Calculated properties

Task: estimate the harmonic transition-state theory on optB88-vdW//rev-vdW-DF2 result for the reaction MoO2Br2* → MoOBr2* + O* on Mo(110) precovered with 10.7 CO per nm² (1.12 nm² cell) (remark: the same calculation in rev-vdW-DF2 missed its lab check on clean surfaces' barriers; it may split as it lands; the saddle has no imaginary mode on a rigid slab; may be too fast, as any rise to the separated fragments isn't counted; further bonds break past the saddle).
Answer: base-10 logarithm of the forward reaction rate constant in s⁻¹ at 200 °C 5.9, base-10 logarithm of the forward reaction rate constant in s⁻¹ at 300 °C 7.0 and base-10 logarithm of the forward reaction rate constant in s⁻¹ at 400 °C 7.7

Task: estimate the harmonic transition-state theory on rev-vdW-DF2 result for the reaction CH3CH(CH3)OH* → CH3CH(CH2)OH* + H* on Ru(0001) precovered with 5.9 CH3 per nm² (1.02 nm² cell) (remark: this method missed its lab check on clean surfaces' barriers; may be too fast, as any rise to the separated fragments isn't counted).
Answer: base-10 logarithm of the forward reaction rate constant in s⁻¹ at 200 °C 3.7, base-10 logarithm of the forward reaction rate constant in s⁻¹ at 300 °C 5.2 and base-10 logarithm of the forward reaction rate constant in s⁻¹ at 400 °C 6.2

Q: What does harmonic transition-state theory on RPBE//rev-vdW-DF2 give for CF₃C(O)O* dissociation to CF₂C(O)O* + F* at the (100) surface of iridium?
A: The base-10 logarithm of the forward reaction rate constant in s⁻¹ at 200 °C is -4.0, the base-10 logarithm of the forward reaction rate constant in s⁻¹ at 300 °C is -1.0, the base-10 logarithm of the forward reaction rate constant in s⁻¹ at 400 °C is 1.1 and the log10(k_rev/s⁻¹) at 300 °C, per site at unit coverages is 4.6.

Task: estimate the harmonic transition-state theory on r²SCAN+rVV10//rev-vdW-DF2 result for the reaction RhCp(CO)2* → Rh(cyclo[CCHCHCHCH])(CO)2* + H* on Rh(211) precovered with 11.2 H per nm² (1.78 nm² cell) (remark: the same calculation in rev-vdW-DF2 missed its lab check on clean surfaces' barriers; an adsorbate's ring lies on the surface, and has nearly left its metal; the barrier may be too low, as DFT didn't follow the whole path; DFT didn't follow the whole path; the saddle is mainly another motion than the bond's breaking; the slab's lower magnetic state isn't used; may be too fast, as any rise to the separated fragments isn't counted).
Answer: base-10 logarithm of the forward reaction rate constant in s⁻¹ at 200 °C 5.2, base-10 logarithm of the forward reaction rate constant in s⁻¹ at 300 °C 6.7 and base-10 logarithm of the forward reaction rate constant in s⁻¹ at 400 °C 7.7